Calculated properties

With PBEsol on HSE06 geometries, we obtain for the Si_Hf-Sc_Hf complex in monoclinic hafnium dioxide (space group P21/c, no. 14) (charge -2, spin 1/2, about C1 symmetry, nucleus: O with 1 Si at 1.68 Å and 2 Hf at 2.11 to 2.19 Å, 1.68 Å from the atom with the most spin) an isotropic ¹⁷O hyperfine coupling a of -63.7 MHz, an axial ¹⁷O hyperfine coupling b (A∥ = a + 2b) of -7.87 MHz, a quadrupole coupling eQVzz/h of ¹⁷O of -3.07 MHz and a net spin on the atom (in its Voronoi cell) of 0.053 electrons. Calculations on the Y_Zr-Al_Zr complex in hafnium zirconate (HfZrO4) (space group Pc, no. 7) (polar orthorhombic phase, Hf and Zr in alternate (001) planes, charge -1, spin 1/2, about C1 symmetry, nucleus: O with 1 Hf at 2.05 Å, 1 Zr at 2.12 Å and 1 Y at 2.14 Å, 2.93 Å from the atom with the most spin) with r2SCAN on HSE06 geometries (remark: this charge is never the stable one; in a test radical the isotropic part was over 25% off the all-electron value) yield an isotropic ¹⁷O hyperfine coupling a of -5.43 MHz and an axial ¹⁷O hyperfine coupling b (A∥ = a + 2b) of -4.79 MHz. Calculations on the Tc_Si defect in α-quartz silicon(IV) oxide (charge +1, spin 1, about C2 symmetry, nucleus: O with 1 Si at 1.66 Å and 1 Tc at 1.80 Å, 1.8 Å from the atom with the most spin, mean of 2 alike) with PBEsol on HSE06 geometries yield an isotropic ¹⁷O hyperfine coupling a of -3.63 MHz, an axial ¹⁷O hyperfine coupling b (A∥ = a + 2b) of 5.88 MHz, a quadrupole coupling eQVzz/h of ¹⁷O of -4.58 MHz and a net spin on the atom (in its Voronoi cell) of 0.147 electrons. Calculations on the N_O-Mg_Zr complex in monoclinic zirconium oxide (space group P21/c, no. 14) (charge +2, spin 1/2, on the O site with 3 Zr at a mean 2.09 Å, about C1 symmetry, nucleus: O with 1 N at 1.36 Å and 2 Zr at 2.17 to 2.28 Å, 1.36 Å from the atom with the most spin) with DD-PBE0 on HSE06 geometries yield an isotropic ¹⁷O hyperfine coupling a of -9.91 MHz, an axial ¹⁷O hyperfine coupling b (A∥ = a + 2b) of -22.8 MHz, a quadrupole coupling eQVzz/h of ¹⁷O of -11.7 MHz and a net spin on the atom (in its Voronoi cell) of 0.127 electrons.